Calculated properties

rutile (titanium dioxide) | PBE | energy difference ΔE relative to the anatase polymorph 31.13 meV atom⁻¹
SiO2 in C2/m | LDA | energy difference ΔE relative to the anatase polymorph 58.28 meV atom⁻¹